Calculated properties

| Formula | Space group | System | Theory | Theoretical minimum direct band gap [eV] |
|---|---|---|---|---|
| CdZn2SSe2 | I-4m2 | (100) surface, 4.0 Å film | HISS | 3.394 |
| Pb₂CdSe₃ (101̄0) | No. 164 | 10.9 Å thick film | HSE12 | 1.773 |
| YFBr₂ | No. 71 | atomically thin sheet, 1-layer slab | HSEsol | 5.237 |
| Ga₄NAs₂Sb | No. 121 | - | HSE12 | 1.296 |
| HgZn₂Te₃ | No. 9 | - | HSE06 | 1.320 |
| Pb₃SSeTe (1 0 0) | No. 12 | 13.0 Å thick film | HSE06 | 1.248 |
| SrTcO₃ (1 1 0) | No. 12 | 10.4 Å thick film | HISS | 2.336 |
| InGa₂As₂Sb (0 1 0) | No. 8 | 10.5 Å thick film | HSE06 | 1.476 |